{"compound": "single adatom of Mo on the Cu(100) substrate capped with one pseudomorphic Co layer", "method": "transition-state theory on RPBE with PBEsol's prefactor", "remark": "not checked against measurements; the adatom is metastable, as it's lower once it enters or rearranges the surface; the added element's arrangement is assumed", "rate constant k_hop(25 °C) per path, easiest direction [s⁻¹]": 4.5, "rate constant k_hop(100 °C) per path, easiest direction [s⁻¹]": 970, "rate constant k_hop(250 °C) per path, easiest direction [s⁻¹]": 450000, "rate constant k_hop(400 °C) per path, easiest direction [s⁻¹]": 1.4e+07}
{"compound": "isolated Ru adatom on Ru(0001) with in-surface Ga at a concentration of 1/4 ML", "method": "transition-state theory on RPBE with PBEsol's prefactor", "remark": "not checked against measurements; functionals disagree on its spin; the added element's arrangement is assumed", "rate constant k_hop(25 °C) per path, easiest direction [s⁻¹]": 1.5, "rate constant k_hop(100 °C) per path, easiest direction [s⁻¹]": 450, "rate constant k_hop(250 °C) per path, easiest direction [s⁻¹]": 300000, "rate constant k_hop(400 °C) per path, easiest direction [s⁻¹]": 1.1e+07}
{"compound": "a single Co adatom on Rh(111)", "method": "transition-state theory on PBEsol", "remark": "the same calculation in r2SCAN+rVV10 missed its lab check on barriers", "rate constant k_hop(25 °C) per path, easiest direction [s⁻¹]": 9.5e+08, "rate constant k_hop(100 °C) per path, easiest direction [s⁻¹]": 4.8e+09, "rate constant k_hop(250 °C) per path, easiest direction [s⁻¹]": 3.1e+10, "rate constant k_hop(400 °C) per path, easiest direction [s⁻¹]": 8.6e+10}
{"compound": "a single Ru adatom on W(110) with Pd in a quarter of its top layer", "method": "transition-state theory on r2SCAN+rVV10", "remark": "not checked against measurements; a lower route may have been missed; a lower site may have been missed; the added element's arrangement is assumed", "rate constant k_hop(25 °C) per path, easiest direction [s⁻¹]": 1.6e-13, "rate constant k_hop(100 °C) per path, easiest direction [s⁻¹]": 1.8e-08, "rate constant k_hop(250 °C) per path, easiest direction [s⁻¹]": 0.010, "rate constant k_hop(400 °C) per path, easiest direction [s⁻¹]": 16}
{"compound": "a single Cu adatom on Mo(110) under 1.5% of biaxial compression", "method": "transition-state theory on PBEsol with r2SCAN+rVV10's prefactor", "remark": "not checked against measurements", "rate constant k_hop(25 °C) per path, easiest direction [s⁻¹]": 4.5e+07, "rate constant k_hop(100 °C) per path, easiest direction [s⁻¹]": 3.4e+08, "rate constant k_hop(250 °C) per path, easiest direction [s⁻¹]": 3.5e+09, "rate constant k_hop(400 °C) per path, easiest direction [s⁻¹]": 1.3e+10}
{"compound": "one Ir atom adsorbed on the Co(0001) slab with an applied equibiaxial tensile strain of 3%", "method": "transition-state theory on r2SCAN+rVV10 with RPBE's prefactor", "remark": "not checked against measurements; only a scale, as the barrier is under 3 kT", "rate constant k_hop(25 °C) per path, easiest direction [s⁻¹]": 1.3e+11, "rate constant k_hop(100 °C) per path, easiest direction [s⁻¹]": 2.2e+11, "rate constant k_hop(250 °C) per path, easiest direction [s⁻¹]": 4.2e+11, "rate constant k_hop(400 °C) per path, easiest direction [s⁻¹]": 5.9e+11}
{"compound": "single P atom adsorbed on Ni(111)", "method": "transition-state theory on r2SCAN+rVV10 with RPBE's prefactor", "remark": "this method missed its lab check on barriers", "rate constant k_hop(25 °C) per path, easiest direction [s⁻¹]": 2.5e+09, "rate constant k_hop(100 °C) per path, easiest direction [s⁻¹]": 1.1e+10, "rate constant k_hop(250 °C) per path, easiest direction [s⁻¹]": 6.4e+10, "rate constant k_hop(400 °C) per path, easiest direction [s⁻¹]": 1.7e+11}
{"compound": "a single Ru adatom on Ta(110) with Ni in a quarter of its top layer", "method": "transition-state theory on PBEsol", "remark": "not checked against measurements; the added element's arrangement is assumed", "rate constant k_hop(25 °C) per path, easiest direction [s⁻¹]": 7.5e-08, "rate constant k_hop(100 °C) per path, easiest direction [s⁻¹]": 0.00065, "rate constant k_hop(250 °C) per path, easiest direction [s⁻¹]": 20, "rate constant k_hop(400 °C) per path, easiest direction [s⁻¹]": 6300}
{"compound": "a single Ir adatom on Ir(111) with Zr in a quarter of its top layer", "method": "transition-state theory on RPBE with r2SCAN+rVV10's prefactor", "remark": "not checked against measurements; functionals disagree on its spin; the added element's arrangement is assumed", "rate constant k_hop(25 °C) per path, easiest direction [s⁻¹]": 1.5, "rate constant k_hop(100 °C) per path, easiest direction [s⁻¹]": 380, "rate constant k_hop(250 °C) per path, easiest direction [s⁻¹]": 220000, "rate constant k_hop(400 °C) per path, easiest direction [s⁻¹]": 7.4e+06}